DFT results

[GGA-PBEsol] isolated W adatom on Cu(110) under 3% biaxial compressive strain (remark: not checked against measurements; the adatom is metastable, as it's lower once it enters or rearranges the surface; the adatom is partly embedded, or the surface buckles under it): hopping diffusion barrier in the easiest direction = 0.419 eV, hopping diffusion barrier in the second easiest direction = 2.623 eV, barrier for exchange with a surface atom = 0.162 eV
[RPBE] isolated Cu adatom on Al(111) with 25% Mn in the top layer (remark: not checked against measurements; the adatom is metastable, as it's lower once it enters or rearranges the surface; the adatom is partly embedded, or the surface buckles under it; the added element's arrangement is assumed): hopping diffusion barrier in the easiest direction = 0.411 eV
[GGA-PBEsol] Nb_1 on clean InP(110) (remark: the same calculation in r2SCAN+rVV10 missed its lab check on barriers; the adatom is only metastable, as it can enter the surface; the adatom is metastable, as it's lower once it enters or rearranges the surface; it may sink or react before it hops; it lies within the top layers, so is no ordinary adatom): hopping diffusion barrier in the easiest direction = 1.448 eV
[RPBE] a single Au adatom on Zn(0001) (remark: the same calculation in r2SCAN+rVV10 missed its lab check on barriers): hopping diffusion barrier in the easiest direction = 0.114 eV, barrier for exchange with a surface atom = 0.569 eV
[r2SCAN+rVV10] single Pt_ad on Si(111) with all top-layer Si atoms singly F-terminated (remark: this method missed its lab check on barriers; the adatom is metastable, as it's lower once it enters or rearranges the surface; a lower route may have been missed; it lies within the top layers, so is no ordinary adatom; the saddle lies beneath the surface; an idealized termination): hopping diffusion barrier in the easiest direction = 0.546 eV
[RPBE] isolated O adatom on V(110) (remark: the same calculation in r2SCAN+rVV10 missed its lab check on barriers; the slab's magnetism may be an artefact): hopping diffusion barrier in the easiest direction = 0.491 eV
[RPBE] single N atom adsorbed on Mo(211) (remark: the same calculation in r2SCAN+rVV10 missed its lab check on barriers): hopping diffusion barrier in the easiest direction = 0.677 eV, hopping diffusion barrier in the second easiest direction = 1.034 eV
[rev-vdW-DF2] single fluorine adatom on bare WC(0001) ending in W (remark: the same calculation in r2SCAN+rVV10 missed its lab check on barriers): hopping diffusion barrier in the easiest direction = 0.444 eV